First-principles data

We ran transition-state theory on r²SCAN+rVV10 on the reaction RuO4 → RuO3(Cl)* + O* (insertion of its Ru=O into the surface's bond to Cl, with what it took from the surface in brackets, in which further bonds part too) on Cu(100), with half a layer of Cl in fourfold hollows (c(2×2)) (1.01 nm² cell, gas at 10 Pa) (remark: this method missed its lab check on sticking probabilities; a higher saddle may lie on the way; other bonds change too; the product can fall back, so it assumes a further step that takes 1 s; the saddle may be that of another motion) and found that its log10 of the net rate per site in s⁻¹, ignoring competing reactions (150 °C) is -6.2, its log10 of the net rate per site in s⁻¹, ignoring competing reactions (250 °C) is -5.2, its log10 of the net rate per site in s⁻¹, ignoring competing reactions (350 °C) is -5.6 and its log10 of the net rate per site in s⁻¹, ignoring competing reactions (450 °C) is -6.5.

We ran transition-state theory on r²SCAN+rVV10 on the reaction [C3H5O]* + HfCl4 → Cl* + [C3H5O]HfCl3 at a full inhibitor layer of acetone (bound by acetone → C3H5O* + ½ H2; 4.7 per nm²) on pristine W(110) (1.48 nm² supercell, gas pressure 10 Pa) (remark: not checked against measurements; from a constrained structure, not a true saddle; the top may be a constrained point on the way into the layer; with estimated vibrations) and found that its log10 of the net rate per site in s⁻¹, ignoring competing reactions (150 °C) is 3.0, its log10 of the net rate per site in s⁻¹, ignoring competing reactions (250 °C) is 2.2 and its log10 of the net rate per site in s⁻¹, ignoring competing reactions (350 °C) is 1.7.